First-principles data

compound, space group, system, theory, remark, top zone-centre optical mode [cm-1]
Pb3Zn2S2Te3, No. 8, -, PET-OMAD-S (machine-learned potential), without LO-TO splitting, 317
LaMoO4, No. 15, -, MACE-MPA-0 (machine-learned potential), without LO-TO splitting, 692
KTl2TaSe4, No. 121, -, r²SCAN, without LO-TO splitting, 272
Cd4S2SeTe, No. 156, uniaxial strain ∥ [0001]: -1%, Stillinger-Weber (force field), without LO-TO splitting, 363
Al2Co3, No. 166, -, PET-OMat-S (machine-learned potential), without LO-TO splitting, 374
FeSb2O6, P-31m, -, PET-OMat-S (machine-learned potential), without LO-TO splitting, 623
In5BiSe4, Immm, -, PBEsol, without LO-TO splitting, 151
PbZn4S3Se2, No. 107, -, PET-OMAD-S (machine-learned potential), without LO-TO splitting, 301
C5H5BrClN, No. 29, P = 1 GPa, r2SCAN+D3(BJ), without LO-TO splitting, 3241
CdSn2Se3, No. 139, -, MACE-MPA-0 (machine-learned potential), without LO-TO splitting, 140
BaSrCa2P2O, No. 107, -, PBEsol, without LO-TO splitting, 389
CdIn2GeBi4, No. 121, -, MACE-MPA-0 (machine-learned potential), without LO-TO splitting, 160
C8H20AsLiO4, C2/c, at 6 GPa, r2SCAN+D3(BJ), without LO-TO splitting, 3183
CeCu2Pb2, I4/mmm, -, PET-OMat-S (machine-learned potential), without LO-TO splitting, 160
Ru8Ni, No. 139, -, PBEsol, without LO-TO splitting, 254
Mg2PbSnSe4, No. 10, -, PBEsol, without LO-TO splitting, 224